Computed values

Calculations on intermetallic BaZn₅ (Cmcm) with DFT-r2SCAN yield a plasma frequency ωp of 3.88 eV, a square root of the mean-square Fermi velocity of 5.62 ×10⁵ m/s, a bulk resistivity × electron mean free path of 19.8 ×10⁻¹⁶ Ω m², a minimum unscreened plasma frequency of 3.31 eV, a max. plasma freq. of 4.48 eV and a ρλ product along the best axis of 15.4 ×10⁻¹⁶ Ω m².

Calculations on P₂Te₂S₉ (Cc) with r²SCAN+rVV10 yield an energy separation between the two highest valence bands of 0.00 eV.